DFT results

compound	case	theory	remark	result
gaseous Co(acac)⁻	quartet, anion of: (acetylacetonato)cobalt	ωB97X-D3(BJ)	-	ZPVE 3.040 eV
pristine RuAl(110)	surface Ru atom (bonded to H, 6 Al and 4 Ru, and to Si of the adsorbate; 0.1 Å above the adsorbate-free surface's top heavy atom; one of 2 alike) beside reacted trisilylamine (split into H4NSi3 (on Al and Ru) and 5 × H (on Ru)), coverage 1.00 per nm²	PBEsol ΔSCF on r²SCAN+rVV10 geometries	its lab check passed, but had no case like this; other products may be lower	Ru 3d5/2 CLS relative to the substrate component 0.20 eV
a-InGaZnO₄ (cooling rate 3 K/ps)	18 non-hydroxyl O atoms (those within 4 Å of the defect) at an O vacancy holding two H (charge +2; as one H on metal and a hydroxyl; the missing O was bonded to 3 Ga; nearest metals Ga at 1.6 Å, Ga at 2.1 Å, Ga at 2.7 Å, Ga at 2.9 Å and In at 3.4 Å)	DFT (r2SCAN)	not checked against measurements; a learned potential made the glass; includes a lasting rearrangement of the glass; without the cell's charged background, about 0.2 eV higher per unit of positive charge	average initial-state O 1s core-level binding energy shift relative to the same atoms in the defect-free structure 0.02 eV
gas-phase dissociation MgMeCl → MgMe + Cl	-	PBE0-D3(BJ)//ωB97X-D3(BJ)	not checked against measurements	bond dissociation energy D_0 4.76 eV
rutile TiO₂ with 2 Ti replaced by Ga and 1 oxygen vacancy in a supercell of 8 formula units	lowest arrangement found, (001) film at +2% biaxial strain, space group P1	r²SCAN+rVV10	not checked against measurements	effective CN of Ti atoms 5.5; maximum Ti displacement from the ideal position 0.31 Å; maximum O displacement from the ideal position 0.24 Å
peracetic acid (PAA) oxidation of the Si–Si bond of the Si model cluster Si(SiH₃)₂F–SiH₃ in aqueous solution	3 further explicit waters, etchant at 1 mol/L, multistep oxidation	r²SCAN-D4/SMD//B3LYP-D4	this method missed its lab check; in ωB97M-V/SMD it lies below a neighboring minimum, so is no barrier from that side	Gibbs free energy of the first transition state (Si-O bond formation and 2 H transfers) relative to the separated reactants at 25 °C 35.1 kJ mol⁻¹
gas-phase dissociation SiCl(OMe)3⁻ → SiCl(OMe)2 + OCH3⁻	-	ωB97M-V//ωB97X-D3(BJ)	not checked against measurements; the ion is at best metastable	dissociation energy at 0 K 3.01 eV
Ta atom dissolved interstitially in amorphous Ta₇₅Si₂₅	relaxed from the largest voids, mean over sites	DFT (r2SCAN)	a learned potential made the glass	Ta Bader charge in the transition state for the lowest-barrier migration hop 0.09 e; Bader volume of Ta at the transition state of the easiest hop 17.6 Å3; magnetic moment of Ta at the easiest hop's saddle 0.0 Bohr magnetons; nearest-neighbor distance of Ta at the saddle point of the lowest-barrier hop 2.57 Å